DFT results

Rb4Pr3BiS8 (R-3m) by r2SCAN+rVV10 -> nearest neighbours (Bi–S) 2.86 Å, nearest neighbours (Pr–S) 2.88 Å, nearest neighbours (Rb–S) 3.32 Å
potassium lead hexanitronickelate(II) (K2PbNi(NO2)6) (Fm-3) by r2SCAN+U -> electron density of states mass 6.0 m_e, effective density of conduction states at 300 K 3.7e+20 per cm³, distance to the next conduction band of its spin 0.00 eV, distance to the conduction bottom of the other spin 0.08 eV, hole mass 1.6 m_e, hole density of states mass 2.6 m_e
CuMg3S8Sn2 (Imm2) by DFT (r2SCAN) -> energy of formation -0.92 eV/atom
Ag2Au3Mg (Cmmm) by DFT (r2SCAN) -> reflectance (450 nm) 70 %, reflectance (550 nm) 75 %, reflectance (633 nm) 83 %, reflectance (650 nm) 84 %